Simulation summary

Crystal  Symmetry  Case  Theory  Remark  Energy of formation [eV]
tetragonal TaPt9Ga2  P4/mmm  neutral gallium vacancy (V_Ga), 24-atom supercell, elemental reference states  PBEsol  -  2.64
cubic ZrCd3  Pm-3m  neutral interstitial carbon atom (C_i), 32-atom cell, Cd-rich growth conditions  LDA  doubtful: it includes the strain energy of another functional's geometry  0.47